Calculated properties

the Ge-Ge bond oxidation by aqueous H2O2 in wet etching of germanium (modeled as a Ge(OH)3-GeH3 cluster) (3 additional explicit waters, etchant concentration 1 mol L⁻¹, via a stepwise oxidation mechanism, not the lowest route located) was studied in PBE0-D3(BJ)/SMD//B3LYP-D4 (remark: this method missed its lab check; ωB97M-V's barriers for Ge and SiGe are far above those from measured etch rates), where its largest free energy barrier at 25 °C measured from the reactants or any preceding minimum equals 123.9 kJ/mol.
A Ga atom (bonded to 4 O at 1.81 to 1.88 Å) in In-Ga-Zn oxide (amorphous, 2:1:1 metal atomic ratio) (defect-free, melt-quenched sample 2) was studied in r²SCAN (remark: such values missed their lab check; a learned potential made the glass; the sign means little, as η is near 1), where its ⁷¹Ga C_Q equals 14.7 MHz and its asymmetry parameter η of the electric field gradient tensor equals 1.
Experimentally, PtCu (R-3m) has a = 2.7, c = 12.9 Å (L1_1 (rhombohedral, ordered)). Within GGA-PBEsol, L1₁-ordered PtCu is found to have a lattice parameter a of 2.700 angstrom and a c lattice constant of 12.7358 angstrom.
An In atom (bonded to 5 O; 3.89 Å from the defect) at an O vacancy (charge +2; the missing O was bonded to 4 In; nearest metals In at 2.2 Å, In at 2.4 Å, In at 2.4 Å, In at 2.4 Å and Zn at 3.6 Å) in In-Ga-Zn oxide (amorphous, 5:1:3 metal atomic ratio) was studied in r²SCAN (remark: not checked against measurements; a learned potential made the glass; without the cell's charged background, about 0.2 eV higher per unit of positive charge; with the core hole its sign may differ), where its initial-state In 1s core-level shift (CLS) from the mean In binding energy in the defect-free film equals 0.25 eV and its In 1s binding energy shift in the initial-state approximation, relative to the same atom without the defect equals 0.20 eV.
Sn on Si's site in Si2N2O [Cmc21] (in its lowest form at each charge) was studied in r²SCAN (remark: a doubtful state; not checked against measurements), where its lowest eigenvalue of the elastic dipole tensor in charge state -2, with the Fermi level at the VBM (positive for lattice expansion) equals 9.8 eV, its middle of the three eigenvalues of the elastic dipole P, charge state q = -2, Fermi level pinned at the VBM, P > 0 for expansion equals 18.3 eV and its maximum eigenvalue of the elastic dipole tensor Pij for q = -2 and EF = E_VBM (positive = expansive) equals 23.1 eV.
aqueous-phase oxidation of the Ge-H bond in the Ge(GeH3)2(OH)-H cluster model of Ge by the HO2⁻ anion (concerted oxidation with 3 additional explicit waters, etchant concentration 1 mol L⁻¹) was studied in PBE0-D3(BJ)/SMD//B3LYP-D4 (remark: this method missed its lab check), where its ΔG of the reactant complex vs. separated reactants (25 °C) equals 8.1 kJ/mol, its Gibbs energy barrier at 25 °C measured from the free reactants (Ge-H and O-O bond scission, Ge-O and H-O bond formation, transfer of 2 H) equals 99.6 kJ/mol and its ΔG of the product complex vs. separated reactants (25 °C) equals -359.6 kJ/mol.
gaseous Si(GeH3)(NMe2)3 was studied in PBE0-D3(BJ), where its permanent electric dipole moment equals 1.97 D, its E_HOMO equals -5.91 eV, its computed HOMO/LUMO gap, ΔEH-L equals 5.60 eV, its vibrational zero-point energy equals 714.0 kJ/mol, its standard molar entropy at 298 K equals 562 J/(mol K) and its strongest infrared absorption peak, harmonic wavenumber equals 2978 cm^-1.
the dissociation of SiH2N(C(CH3)(NCH(CH3)2))(CH(CH3)2)* into SiHN(C(CH3)(NCH(CH3)2))(CH(CH3)2)* and H* on the Si-terminated CoSi2(111) surface was studied in optB88-vdW//rev-vdW-DF2 (remark: not checked against measurements), where its ΔE_rxn (species adsorbed separately) equals -0.01 eV.
A (110)-oriented surface of IrSi (iridium monosilicide) [Pnma] (outer planes as cut: Si/Si/Ir2/Si at depths of 0.0/0.4/0.9/1.4 Å, axes: 5.6 × 3.3 × 6.3 Å) was studied in rev-vdW-DF2 (remark: not checked against measurements), where its surface energy per unit area (at mid-range chemical potentials) equals 1.99 J/m^2, its surface energy per unit area (Si-poor limit) equals 2.14 J/m^2 and its surface energy per unit area (Si-rich limit) equals 1.84 J/m^2.
An O atom (bonded to 2 Ga and 1 Zn; 3.71 Å from the defect) at an O vacancy holding one H (charge -1; as H on metal; the missing O was bonded to 1 In, 1 Ga and 1 Zn; nearest metals Ga at 1.9 Å, Zn at 1.9 Å, In at 2.2 Å, In at 3.5 Å and Ga at 3.5 Å) in In-Ga-Zn oxide (amorphous, 2:1:2 metal atomic ratio) was studied in HSE06 on r2SCAN geometries (remark: such values missed their lab check; a learned potential made the glass; it may ionize in a larger cell; metals trap two of the electrons, and in HSE06 such forms are almost never as stable as charge +1), where its ¹⁷O quadrupole coupling constant (C_Q) equals 4.31 MHz.
Within HSE06 on r2SCAN geometries, an O atom (bonded to 2 In, 1 Ga and 1 Zn; 2.86 Å from the defect) at interstitial H (charge +1; as a hydroxyl; nearest metals In at 2.5 Å, In at 2.7 Å, Ga at 2.7 Å, Ga at 2.9 Å and In at 3.1 Å) in amorphous InGaZnO4 (remark: such values missed their lab check; a learned potential made the glass) is found to have a ¹⁷O quadrupole coupling constant (C_Q) of 2.66 MHz.
Within r²SCAN, an O atom (bonded to 2 In and 2 Zn; 2.83 Å from the defect) at an O vacancy holding one H (charge +1; as H on metal; the missing O was bonded to 3 In; nearest metals In at 2.1 Å, In at 2.2 Å, In at 2.6 Å, Zn at 3.3 Å and Zn at 3.5 Å) in In-Ga-Zn oxide (amorphous, 3:1:2 metal atomic ratio) (remark: such values missed their lab check; a learned potential made the glass) is found to have a ¹⁷O quadrupole coupling constant (C_Q) of -2.57 MHz and an asymmetry parameter η of the electric field gradient tensor of 0.70.
Within r2SCAN+rVV10, initially bare Ni(100), after adsorbing 8.3 S per nm² (0.96 nm² cell) is found to have a mean net atomic charge (Bader) of added S with 4 Ni neighbors of -0.47 e and a mean S-Ni bond length for added sulfur bonded to 4 Ni of 2.180 angstrom.
The reaction [C5H14NSi]* + Ta(NtBu)(NMe2)3 → NMe2* + [C5H14NSi]Ta(NtBu)(NMe2)2* (Ta(NtBu)(NMe2)3 = (tert-butylimido)tris(dimethylamido)tantalum) at a full inhibitor layer of (dimethylamino)trimethylsilane (bound by SiMe3(NMe2) → SiC5H14N* + ½ H2; 1.9 per nm²) on bare Ru(0001) (1.57 nm² cell) was studied in r2SCAN+rVV10 (remark: not checked against measurements; from a constrained structure, not a true saddle), where its ETS − E(separated reactants) equals 2.39 eV and its activation energy Ea referenced to the adsorbed state equals 2.72 eV.
scission of surface-bound CH2CHCH2 into surface-bound CH2CH and CH2 on the Co/Si termination of CoSi(100) was studied in r2SCAN+rVV10//rev-vdW-DF2 (remark: not checked against measurements; the slab's lower magnetic state isn't used), where its ΔE_rxn (species adsorbed separately) equals 0.39 eV.
Hf3Ni4Ge4 [Immm] (r2SCAN-relaxed structure, a < b < c) was studied in PBEsol + Boltzmann transport with a constant mean free path (remark: not checked against measurements), where its transverse orbital magnetoresistance ratio averaged over three axes for field times mean free path of 100 T nm equals 2.1 %, its transverse orbital magnetoresistance ratio averaged over three axes for field times mean free path of 1000 T nm equals 70 %, its longitudinal orbital magnetoresistance Δρ/ρ at Bℓ = 100 T nm, averaged over three axes equals 0.61 % and its longitudinal orbital magnetoresistance Δρ/ρ at Bℓ = 1000 T nm, averaged over three axes equals 11 %.
The model's 38 N atoms bonded to six Ta in the electrode in a stack of amorphous HfO2 between TaN(001) electrodes was studied in PBEsol on r2SCAN geometries (remark: atoms' shifts narrowly missed their lab check; one small model of the interface), where its average initial-state shift of the nitrogen 1s binding energy with respect to its mean value inside the electrode equals 0.12 eV, its lowest N 1s binding energy shift without final-state screening, with zero at the mean line in the electrode interior equals -0.25 eV and its highest initial-state N 1s chemical shift referenced to the mean peak position inside the electrode equals 0.35 eV.
single Au atom on freestanding pristine monolayer GaS was studied in HSE06+rVV10 on r2SCAN+rVV10 geometries (remark: not checked against measurements; a trap on the path costs more to leave), where its out-of-plane migration barrier through the layer from the landing site equals 0.97 eV.
Sc-O bond breaking by HF2⁻(aq) in Sc2O3 modeled as a Sc(OH)2(H2O)-OSc(OH)2(H2O) cluster (with 3 more explicit water molecules and 1 mol dm⁻³ etchant, entering group attaches to the metal first, not the most favourable route found) was studied in LC-ωPBE-D3(BJ)/SMD//B3LYP-D4 (remark: this method missed its lab check; the metal has fewer neighbors than in many solids, so may react far more easily than its film; the metal may hold too few waters; ωB97M-V's barriers on metals are below measured ones; forms with a further bridge, which can be much lower, were left out), where its largest free energy barrier at 25 °C measured from the reactants or any preceding minimum equals 51.8 kJ/mol.
Within detailed balance with unit sticking on r2SCAN+rVV10//rev-vdW-DF2, adsorbed H2O on the Ni-terminated (100) surface of δ-Ni2Si (axis convention b < a < c) (remark: the same calculation in rev-vdW-DF2 missed its lab check on binding energies) is found to have a log10 of the rate constant for desorption in s⁻¹ at 200 °C of 6.9, a log10 of the rate constant for desorption in s⁻¹ at 300 °C of 8.2 and a log10 of the rate constant for desorption in s⁻¹ at 400 °C of 9.1.
perovskite-type RbTaO3 (stress-free, space group Amm2, pseudocubic axes a ≤ b ≤ c) was studied in GGA-PBEsol (remark: the same calculation in r2SCAN+rVV10 missed its lab check; functionals disagree on whether it's polar; the cell is polar, so this may be a frozen ferroelectric's response; its symmetry isn't settled; one mode may be slightly unstable; the soft mode is very sensitive to the pseudopotentials), where its a-axis soft-mode frequency equals 12 cm^-1, its b-axis soft-mode frequency equals 120 cm^-1, its c-axis soft-mode frequency equals 120 cm^-1, its Δε_soft/ε_ion along a equals 1, its soft-mode fraction of the ionic dielectric tensor component ε_ion,bb equals 0.44 and its c-axis soft-mode contribution normalized to the c-axis ionic dielectric constant equals 0.31.
WC (tungsten monocarbide) [P-6m2] (WC-type crystal, [10-10] tensile test, cell otherwise free to relax) was studied in r²SCAN (remark: this method missed its lab check), where its theoretical tensile strength, taken at the first true-stress peak equals 78.3 GPa and its σ_ideal/E equals 0.122.
A Ge substitutional paired with a N substitutional in Si (elemental silicon) (charge +1, atom: Si with 1 N at 1.97 Å and 3 Si at 2.40 to 2.42 Å, 2.0 Å from the defect) was studied in HSE06 ΔSCF on r2SCAN geometries (remark: such values missed their lab check; one k-point can split like atoms by about 0.3 eV; the frozen core may make Si's shifts 10 to 20% too large), where its Si 2p core-level shift relative to the perfect crystal equals 1.45 eV.
A Ru atom (bonded to 10 C) of gaseous (benzene)(1,3-cyclohexadiene)ruthenium (Ru(C6H6)(chd)) (molecule in isolation) was studied in HSE06 ΔSCF on r2SCAN+rVV10 geometries (remark: its lab check passed, but lacked some of these elements; its calibration, in a metal, may not carry over; less sure for a transition metal in a compound), where its Ru 3d5/2 core-electron binding energy (CEBE) relative to vacuum after calibration to a single measured line equals 285.27 eV.